r2SCAN run on Ga3RuSc3Ge2 [P-62m] finished: ΔEf = -0.77 eV per atom
r2SCAN run on In2ZnAg4Ca [R-3m] finished: reflectivity at 450 nm = 73 %, reflectivity at 550 nm = 67 %, reflectivity at 633 nm = 68 %, reflectivity at 650 nm = 69 %